First-principles data

Ne [Fm-3m], at 4 GPa
functional: rVV10
electron effective mass: 0.71 electron masses
measured: Ne (solid, Fm-3m) at ambient pressure: electron mass 0.5 m_e (from Wannier series of Xe impurity, impurity exciton spectra)

Sc3Au2Al2Zn2 [Cm]
functional: HSE06
formation energy: -0.64 eV per atom